Simulation summary

We ran PET-OMat-S (machine-learned potential) on orthorhombic TaWMo [Fmm2] (uniaxially strained by +3% along [100], zero transverse strain) and found that its E(ε) − E(0) is 17.18 meV/atom and its uniaxial tensile stress (negative in compression) is 10.70 GPa.